DFT results

PBE+D3(BJ) run on TaSTe in R3m, sheet, 1 layer finished: mean nearest-neighbor separation = 2.579 Å, thickness t measured between outermost atomic centres = 3.380 Å, a-axis length = 3.485 Å